Computed values

Crystal; Space group; Case; Method; Result
tetragonal Au₂Cu₂Sn; P4/mbm; point defect Pb_Sn, 1 in 6; DFT (PBEsol); substitution energy 0.47 eV
rhombohedral HgSiO₃; R3̄c; -; M08-HX; calculated band-gap energy 6.15 eV
L21 ZrNi₂Ga; -; (110) slab, 6.4 Å film; PET-MAD-S 1.6 (machine-learned potential); surface energy 1.75 J/m^2
orthorhombic VRuCoNi; Pmmm; -; MACE-MPA-0 (machine-learned potential); bulk modulus K 248 GPa